DFT results

[DFT-r2SCAN] SmKF4 (space group Pnma, no. 62): mean on site force constant (K) = 57 N/m, mean on site force constant (Sm) = 263 N/m, mean on site force constant (F) = 93 N/m
[DFT-r2SCAN] Mo2ZrO8 (space group C2/m, no. 12): Frohlich binding (hole) = 288 meV, Frohlich binding (electron) = 191 meV